- alpha-cristobalite SiO$_{2}$ (101) surface carrying 4.9 × 10¹⁴ NH$_{2}$/cm², band of the C-H stretch of CH2 bonded to C and N (mixed with the antisymmetric C-H stretch of CH3 bonded to C; the higher in wavenumber of 2 such; one mode per cell) at the reacting site after the step N-H* + Hf(NEtMe)4 → N-Hf(NEtMe)3* + HNEtMe, 1.6 nm² cell: r²SCAN+rVV10 (remark: one of several forms of this termination; the product may have lower forms) ⟨d⟩ of the stretching bonds 1.093 Å, Cartesian spring constant between the bonded atoms along the internuclear axis 29.5 eV/Å², proportion of the band due to the named motion 50 %
- otherwise Cl-terminated Si(001)-2×1, band of the antisymmetric As-Cl stretch of Cl bonded to As (one mode per cell) at the reacting site after the step AsCl3(g) → AsCl2* + Cl* (at the two atoms of one dimer (bare Si and bare Si)), 2.4 nm² cell: DFT (PBEsol) (remark: the product may have lower forms) ⟨d⟩ of the stretching bonds 2.184 Å